{"formula": "monoclinic HfO2", "sg": "P21/c", "case": "La on Hf's site next to interstitial Cu, charge -1, spin 1/2, about C1 symmetry, nucleus: Cu with 3 O at 1.94 to 2.23 Å and 4 Hf at 2.59 to 2.77 Å, part of the defect and with the most spin", "xc": "DD-PBE0 on HSE06 geometries", "remark": "not checked against measurements; this charge is never the stable one", "quadrupole coupling eQVzz/h of ⁶³Cu [MHz]": -52.3}
{"formula": "c-boron nitride", "case": "boron-site copper, charge +1, spin 3/2, about Td symmetry, nucleus: Cu with 4 N at 1.80 Å, part of the defect and with the most spin", "xc": "PBEsol on HSE06 geometries", "remark": "not checked against measurements", "quadrupole coupling eQVzz/h of ⁶³Cu [MHz]": 0.00}
{"formula": "α-quartz silica", "case": "Sn–Cu complex (Sn_Si–Cu_i), charge 0, spin 1/2, about C1 symmetry, nucleus: Cu with 3 O at 1.97 to 2.05 Å, part of the defect, 3.0 Å from the atom with the most spin", "xc": "DD-PBE0 on HSE06 geometries", "remark": "not checked against measurements; this charge is never the stable one", "quadrupole coupling eQVzz/h of ⁶³Cu [MHz]": -66.8}
{"formula": "zircon-type hafnium silicate", "case": "substitutional Cu impurity at the Hf site (Cu_Hf), charge -1, spin 1, about C2v symmetry, nucleus: Cu with 6 O at 1.99 to 2.18 Å, part of the defect and with the most spin", "xc": "DD-PBE0 on HSE06 geometries", "remark": "not checked against measurements", "quadrupole coupling eQVzz/h of ⁶³Cu [MHz]": -5.03}